How well do first-principles methods describe CrOF3 (P41)?

Lattice constant a: calculated: r²SCAN 5.153 Å; HSE06 5.4 Å | measured: 5.174 Å
Lattice constant c: calculated: r²SCAN 8.867 Å; HSE06 9.109 Å | measured: 8.921 Å